Computed values

According to PET-OMat-S (machine-learned potential), a (001) slab of ScTi₃ in Pmmn, no. 59 (10.4 Å slab) has an E_surf of 1.4 J/m2.
At the r²SCAN+SOC level, a (110) slab of ThIrBi in F4̄3m, no. 216 (12.0 Å slab) (remark: doubtful: so small a gap may close between the k-points) shows a calculated Eg of 0.0 eV.
According to DFT (LDA), a (101̄0) slab of Fe₇Co₂ in P3̄m1, no. 164 (3.4 Å slab) has a net magnetization of 2.5 μB/atom.
At the DFT (r2SCAN) level, Ta₃V₃Si₂Ge in P6̄, no. 174 shows a net magnetization of 0.4 μB/atom.
At the DFT (r2SCAN) level, In₅AlP₃As₃ in P1, no. 1 shows a lattice parameter a of 4.186 Å, a lattice constant b of 6.868 Å and a cell length c of 11.08 Å.
At the hybrid DFT (HSE06) level, a neutral B interstitial in Nb5Si4 in P63/mcm (36-atom cell) shows a density of states within about 0.4 eV of the Fermi energy of 0.442 states/eV per atom.
According to DFT (r2SCAN), Cr substituting for Ti (Cr_{Ti}) in orthorhombic perovskite BTO (substituted fraction x = 1/8) (remark: doubtful) has an energy of substitution of 4.2 eV.
At the hybrid DFT (HSE06) level, a (010) slab of LuSeO₃Cl in Pnma, no. 62 (6.8 Å slab) shows a calculated Eg of 6.2 eV.
At the MGGAC level, a (110) film of YAuCuIn (about 10 Å thick, with Cd for the outermost Au) shows a density of states within about 0.2 eV of the Fermi energy of 0.530 states/eV per atom.
According to hybrid DFT (HSE06), Zr₁₀ZnCdPb₆ in P3̄1m, no. 162 has a density of states within about 0.4 eV of the Fermi energy of 0.571 states/eV per atom.
According to PET-MAD-S 1.6 (machine-learned potential), Zr₅Se₄ in I4/m, no. 87 has an enthalpy of formation of -1.3 eV per atom.
At the hybrid DFT (HSE06) level, a neutral Ni-on-Cu antisite defect (Ni_{Cu}) (site 3 of 3) in Pt₂NiCu₅ in Pbam, no. 55 (cell size N_atoms = 32) shows a density of states within about 0.4 eV of the Fermi energy of 0.399 states/eV per atom.